First-principles data

- C (space group Fd-3m), point defect S_C, charge +2: hybrid DFT (HSE06) (remark: from a small supercell, whose images affect the defect strongly) isotropic on-site force constant of S 51.3 eV/Å²
- monoclinic Ga2O3, point defect S_O, threefold (two octahedral Ga neighbors) O site, neutral: DFT-PBEsol on-site force constant of S along the softest direction 9.9 eV/Å², S self-force constant in the principal direction of intermediate stiffness 12.7 eV/Å², maximum principal value of the onsite force-constant tensor Φ_ii of the sulfur atom 21.7 eV/Å²
- wurtzite BeO, point defect S_O, neutral: DFT-PBEsol on-site force constant of S along the softest direction 25.0 eV/Å², S self-force constant in the principal direction of intermediate stiffness 25.0 eV/Å², maximum principal value of the onsite force-constant tensor Φ_ii of the sulfur atom 25.1 eV/Å²